DFT results

formula; system; functional; remark; result
Tl-substituted SiGe (F-43m, 1.56% Tl occupancy on the Si site, 3.7×10²⁰ cm⁻³); ordered alloy host at its undoped r2SCAN lattice constants, with a periodic neutral impurity array; r2SCAN; the same calculation in HSE06 missed its lab check; rigid-band optical mass change on switching on spin-orbit coupling (undoped host at the same hole concentration) 14 %
cubic ZnS (F-43m) doped with Br on 6.25% of the S sites (1.6×10²¹ cm⁻³); neutral dopants on a regular lattice, r2SCAN cell of the dopant-free crystal; r2SCAN; the same calculation in HSE06 missed its lab check; spin-orbit correction to the optical effective mass m*_opt in a rigid-band model of the pristine host at equal electron density 0.0 %
2H-MoS2:Ti (P63/mmc, 12.5% Mo-site substitution, [Ti] = 2.3×10²¹ cm⁻³); bulk layered material, neutral dopants in a periodic supercell, r2SCAN+rVV10 lattice constants of the pristine host; r2SCAN on r2SCAN+rVV10 geometries; the same calculation in HSE06 missed its lab check; rigid-band optical mass change on switching on spin-orbit coupling (undoped host at the same hole concentration) 3 %
Ta-doped In2O3 (Ia-3, 4.8×10²⁰ cm⁻³, 1.56% of In sites substituted); neutral dopants in a periodic cell, adjacent to 6 O, pure-host r2SCAN lattice, point group 2 at the site; r2SCAN; "the same calculation in HSE06 missed its lab check; another form is close in energy, and other methods may prefer it"; spin-orbit correction to the optical effective mass m*_opt in a rigid-band model of the pristine host at equal electron density 0.0 %